## amorphous HfO2 with 6.7 F atoms/nm², surface Hf atom (bonded to 3 O and 3 F, and to S of the adsorbate; 2.7 Å below the adsorbate-free surface's top heavy atom) beside intact adsorbed H2S, surface concentration Γ = 0.84 nm⁻²
PBEsol ΔSCF on r2SCAN+rVV10 geometries results
remark: its lab check passed, but had no case like this; one small patch, and a learned potential made the glass; the surface is metastable, as it has a lower form; its calibration, in a metal, may not carry over; less sure for a transition metal in a compound
EB(Hf 4f7/2) (adsorbate-free surface E_vac = 0, calibrated to one experimental line): 22.20 eV